DFT results

- isolated Mo adatom on W(110) with 25% Cu in the top layer: RPBE (remark: not checked against measurements; the added element's arrangement is assumed) hopping diffusion barrier in the easiest direction 1.106 eV, barrier for exchange with a surface atom 0.980 eV
- a single Mo adatom on Mo(110), with half a layer of O in threefold hollows (2×1): RPBE (remark: the same calculation in r2SCAN+rVV10 missed its lab check on barriers; a lower route may have been missed; a lower site may have been missed; the adatom is metastable, as it's lower once it enters or rearranges the surface; it may sink or react before it hops) hopping diffusion barrier in the easiest direction 1.061 eV, hopping diffusion barrier in the second easiest direction 1.227 eV
- single W adatom on Ru(0001) covered by one pseudomorphic Pt layer: r2SCAN+rVV10 (remark: not checked against measurements; the added element's arrangement is assumed) hopping diffusion barrier in the easiest direction 0.290 eV, barrier for exchange with a surface atom 0.923 eV
- single Ru adatom on θ-TaN(0001), with a full layer of NH in the places of the next N: r2SCAN+rVV10 (remark: this method missed its lab check on barriers; the adatom is metastable, as it's lower once it enters or rearranges the surface; it may sink or react before it hops; it has partly or wholly broken a bond of the surface; the slab's magnetism may be an artefact; an idealized termination) hopping diffusion barrier in the easiest direction 1.122 eV
- Cu adatom on a pseudomorphic monolayer of Zn on Cu(111): RPBE (remark: not checked against measurements; the added element's arrangement is assumed) hopping diffusion barrier in the easiest direction 0.051 eV
- single Pt atom adsorbed on the pristine β-Si3N4(0001) surface: rev-vdW-DF2 (remark: the same calculation in r2SCAN+rVV10 missed its lab check on barriers; the surface is metastable, as it has a lower form) hopping diffusion barrier in the easiest direction 2.208 eV
- Ir adatom on a pseudomorphic monolayer of Pt on Ir(111): GGA-PBEsol (remark: not checked against measurements; functionals disagree on its spin; the added element's arrangement is assumed) hopping diffusion barrier in the easiest direction 0.276 eV
- a single W adatom on monolayer h-BN: HSE06//r2SCAN+rVV10 (remark: the same calculation in r2SCAN+rVV10 missed its lab check on barriers) hopping diffusion barrier in the easiest direction 0.005 eV
- single palladium atom on the (111) face of nickel: RPBE (remark: the same calculation in r2SCAN+rVV10 missed its lab check on barriers) hopping diffusion barrier in the easiest direction 0.070 eV
- one adsorbed W atom on the bare (10-10) surface of GaN: GGA-PBEsol (remark: the same calculation in r2SCAN+rVV10 missed its lab check on barriers; the adatom is metastable, as it's lower once it enters or rearranges the surface; it may sink or react before it hops; assumes that the spin changes freely along the path; functionals disagree on its spin) hopping diffusion barrier in the easiest direction 1.531 eV, hopping diffusion barrier in the second easiest direction 3.691 eV
- a single Ir adatom on bare CoSi2(111), ending in a Si-Co-Si trilayer: RPBE (remark: the same calculation in r2SCAN+rVV10 missed its lab check on barriers) hopping diffusion barrier in the easiest direction 2.088 eV
- single copper atom on the (111) face of silver: RPBE (remark: the same calculation in r2SCAN+rVV10 missed its lab check on barriers) hopping diffusion barrier in the easiest direction 0.072 eV
- a single Mn adatom on graphene: GGA-PBEsol (remark: the same calculation in r2SCAN+rVV10 missed its lab check on barriers) hopping diffusion barrier in the easiest direction 0.119 eV
- F monomer on the bare TiN(111) surface with Ti termination: r2SCAN+rVV10 (remark: this method missed its lab check on barriers; the program warned about an electronic state; the slab's magnetism may be an artefact) hopping diffusion barrier in the easiest direction 0.420 eV
- single adatom of Cl on a one-layer-thick WSe2 sheet: rev-vdW-DF2 (remark: the same calculation in r2SCAN+rVV10 missed its lab check on barriers) hopping diffusion barrier in the easiest direction 0.053 eV
- single Ru_ad on Si(111) with all top-layer Si atoms singly F-terminated: HSE06//r2SCAN+rVV10 (remark: the same calculation in r2SCAN+rVV10 missed its lab check on barriers; it lies within the top layers, so is no ordinary adatom; may depend on the cell and k-mesh; assumes that the spin changes freely along the path; an idealized termination) hopping diffusion barrier in the easiest direction 1.431 eV
- a single W adatom on Rh(111): RPBE (remark: the same calculation in r2SCAN+rVV10 missed its lab check on barriers) hopping diffusion barrier in the easiest direction 0.435 eV
- one adsorbed Rh atom on the bare (10-10) surface of AlN: rev-vdW-DF2 (remark: the same calculation in r2SCAN+rVV10 missed its lab check on barriers) hopping diffusion barrier in the easiest direction 0.464 eV, hopping diffusion barrier in the second easiest direction 1.233 eV
- a single Ru adatom on one layer of pseudomorphic Ag on Pt(111): r2SCAN+rVV10 (remark: not checked against measurements; the slab's magnetism may be an artefact; the added element's arrangement is assumed) hopping diffusion barrier in the easiest direction 0.052 eV
- single nitrogen atom on the (100) face of iron: RPBE (remark: the same calculation in r2SCAN+rVV10 missed its lab check on barriers) hopping diffusion barrier in the easiest direction 1.075 eV
- single boron atom on the (0001) face of cobalt: r2SCAN+rVV10 (remark: this method missed its lab check on barriers) hopping diffusion barrier in the easiest direction 0.159 eV
- isolated Cu adatom on Ta(110) with 25% Ag in the top layer: r2SCAN+rVV10 (remark: not checked against measurements; the added element's arrangement is assumed) hopping diffusion barrier in the easiest direction 0.590 eV, barrier for exchange with a surface atom 0.827 eV
- one adsorbed Rh atom on the bare (110) surface of GaAs: r2SCAN+rVV10 (remark: this method missed its lab check on barriers; it lies within the top layers, so is no ordinary adatom) hopping diffusion barrier in the easiest direction 0.851 eV, hopping diffusion barrier in the second easiest direction 1.818 eV
- one adsorbed W atom on the bare (100) surface of ZrN: r2SCAN+rVV10 (remark: this method missed its lab check on barriers; the program warned about an electronic state) hopping diffusion barrier in the easiest direction 1.711 eV